Calculated properties

[AM05+U] Y₃InN (yttrium indium nitride) (space group Pm3̄m, cubic), using the Sc₃InN cell parameters: density of states within about 0.2 eV of the Fermi level = 0.283 states/eV per atom